First-principles data

crystal, space group, functional, result
Cs2LiAsS4, Fddd, HSE06 hybrid DFT, calculated lowest direct bandgap 3.27 eV; calculated electronic band gap Eg with SOC included 3.27 eV
Pb2CdNpO6, P21/c, HSE06 hybrid DFT, calculated lowest direct bandgap 3.38 eV
Na4O(CO3), P1, HSE06 hybrid DFT, calculated lowest direct bandgap 3.27 eV; calculated electronic band gap Eg with SOC included 3.27 eV
Pb2NiPaS5, Cmc21, HSE06 hybrid DFT, calculated lowest direct bandgap 1.66 eV; calculated electronic band gap Eg with SOC included 1.62 eV